Relaxed structures from a DFT study of Co substituting for Ti at the coherent interface of C54 TiSi2(001) with O-terminated α-quartz SiO2(0001)

They can include metastable forms and reference structures, such as a clean host or a free molecule. Learned potentials proposed many of the starting structures, and made any amorphous part.

A slab (CoO36Si53Ti18, net moment 0.8 μB), relaxed in r2SCAN with the first 18 atoms held:
108
Lattice="7.1153 4.1324 0 -7.1577 4.1324 0 0 0 37.04" pbc="T T F"
Si -4.676 4.954 15.169
Si 0.068 4.98 15.175
Si 4.831 4.99 15.181
O -5.15 3.595 15.866
O -0.385 3.609 15.864
O 4.371 3.619 15.863
O 2.377 1.972 16.343
O -2.396 1.996 16.363
O -0.05 6.122 16.351
Ti -0.74 3.095 17.642
Ti 4.021 3.1 17.641
Ti 1.616 7.224 17.646
Si -3.191 1.908 17.869
Si 1.578 1.91 17.852
Si -0.834 6.043 17.862
Si -0.539 0.388 18.054
Si -2.941 4.523 18.057
Si 1.821 4.516 18.051
O -0.46 1.624 6.486
O -2.863 5.772 6.493
O 1.911 5.767 6.487
O -0.68 2.887 7.467
O 4.08 2.899 7.481
O 1.689 7.028 7.472
Si -0.055 1.503 8.046
Si 2.31 5.641 8.048
Si -2.455 5.643 8.052
O 1.454 1.463 8.556
O -0.945 5.593 8.557
O 3.816 5.598 8.565
O -0.904 0.634 9.109
O -3.307 4.775 9.114
O 1.454 4.772 9.106
Si -4.785 4.985 9.725
Si -0.022 4.981 9.721
Si 4.737 4.979 9.728
O -5.321 3.573 10.293
O -0.553 3.565 10.285
O 4.2 3.567 10.296
O -2.348 1.848 11
O 2.393 1.86 10.995
O 0.002 5.983 10.994
Si -1.417 3.039 11.552
Si 3.328 3.043 11.558
Si 0.927 7.175 11.556
O 0.027 0.055 12.185
O -2.356 4.191 12.172
O 2.397 4.197 12.186
O -0.422 2.547 12.728
O 4.315 2.539 12.735
O 1.921 6.681 12.731
Si 0.103 1.163 13.361
Si -2.299 5.29 13.356
Si 2.457 5.302 13.365
O 1.61 1.321 13.903
O -0.797 5.473 13.904
O 3.959 5.485 13.915
O -3.164 4.827 14.639
O 1.584 4.857 14.648
O -0.771 0.734 14.651
Ti -4.342 5.247 20.009
Ti 0.414 5.243 19.999
Ti 5.173 5.246 20.007
Si -4.337 2.51 20.064
Si 0.425 2.507 20.055
Si -1.961 3.821 20.089
Si 2.794 3.819 20.09
Si -1.977 6.644 20.06
Si 0.398 7.952 20.084
Ti 0.441 1.109 22.2
Si -1.916 2.491 22.201
Si 2.849 2.494 22.21
Si -4.37 3.853 22.187
Si 0.394 3.85 22.172
Si 5.138 3.858 22.178
Ti -1.971 5.248 22.207
Ti 2.796 5.243 22.209
Si 0.447 6.619 22.186
Si -0.8 1.752 24.314
Ti -3.145 3.181 24.337
Ti 1.601 3.16 24.332
Si -5.493 4.58 24.339
Si -0.731 4.573 24.303
Si 4.019 4.561 24.35
Si 1.56 5.922 24.33
Ti -0.782 7.312 24.301
Si -3.198 5.92 24.365
Si -0.683 0.397 26.448
Ti -0.798 3.173 26.406
Si 1.66 4.573 26.436
Si -0.857 5.924 26.408
Si 1.599 1.801 26.532
Ti -5.485 3.183 26.488
Ti 3.983 3.184 26.535
Si -3.104 4.569 26.524
Si 3.92 5.915 26.466
Co 0.389 5.275 28.171
Ti -1.89 1.175 28.534
Si 0.362 2.648 28.551
Si -1.78 4.123 28.615
Si -1.767 6.606 28.616
Si 2.671 3.982 28.659
Ti -4.359 5.17 28.718
Si 2.73 6.463 28.68
Si 0.386 7.847 28.692
Si -2.773 2.9 30.363
Ti -0.219 1.256 30.523
Si 1.748 2.766 30.484
